a Σ17(410) grain boundary in Mo with O in hole 1; LDA (SIESTA, unrelaxed, basis: double-ζ polarised, transmission mesh ang: 130); specific resistance 0.7872 fΩ m²
a Σ13(320) grain boundary in Mo with S for its roomy atom and S for its tight atom; r2SCAN (our DFT code, on a learned potential's structure); specific resistance 1.021 fΩ m²